Q: What does SCAN give for a W-on-Nb substitution in niobium(II) oxide (NbO) in Pm-3m (dopant: W, 16.7%)?
A: The density of states within about 0.4 eV of the Fermi energy is 0.442 states/eV per atom.